First-principles data

the study of doping limits (r²SCAN+rVV10, against HSE06's band edges) predicts that Sn2GeO6 in P42/mnm has a p-type doping limit above the VBM of 0.65 eV and a depth of the n-type pinning level below the bottom of the conduction band of -1.98 eV.
the study of doping limits (r²SCAN, against HSE06's band edges) gives tetragonal SiC in P42/mnm a p-type doping limit above the VBM of -0.71 eV, a depth of the n-type pinning level below the bottom of the conduction band of -1.12 eV and a larger of the doping-limit offsets EC − E_lim(n) and E_lim(p) − EV of -0.71 eV.
the study of doping limits (r²SCAN, against HSE06's band edges) gives delafossite CuRhO2 in R-3m a p-type doping limit above the VBM of -0.73 eV and a depth of the n-type pinning level below the bottom of the conduction band of 0.45 eV.
the study of doping limits (r²SCAN+rVV10, against HSE06's band edges) predicts that tetragonal InMg2CuTe4 in I-4 has a p-type doping limit above the VBM of 0.52 eV, a depth of the n-type pinning level below the bottom of the conduction band of 0.64 eV and a lower of the two doping limits, each measured into the gap from its band edge of 0.52 eV.